{"compound": "α-quartz silica", "system": "nitrogen–copper defect pair (N_O–Cu_i), charge +1, spin 1/2, about C1 symmetry, nucleus: Cu with 1 N at 1.82 Å and 3 O at 1.93 to 2.31 Å, part of the defect and with the most spin", "method": "r²SCAN on HSE06 geometries", "remark": "transition-metal guests' couplings missed their lab check; much of the isotropic part may be the PAW potential's error; the orbital term is left out, and may be large", "isotropic ⁶³Cu hyperfine coupling a [MHz]": 637}